First-principles data

At the r²SCAN on HSE06 geometries level, a nearest-neighbor N_O–P_Si pair in low quartz (SiO₂) (charge +1, spin 1/2, about C1 symmetry, nucleus: N with 1 P at 1.62 Å and 1 Si at 1.75 Å, part of the defect and with the most spin) (remark: the sign means little, as η is near 1) shows a quadrupolar coupling constant C_Q for nitrogen-14 of 4.99 MHz.